| crystal | system | method | remark | VEA [eV] | anion vertical electron detachment energy (VEDE) [eV] |
|---|---|---|---|---|---|
| gaseous CoOI | name: iodooxocobalt | PBE0-D3(BJ)//ωB97X-D3(BJ) | not checked against measurements; probably a little low, as the bonds to iodine come out too short | 2.70 | 2.82 |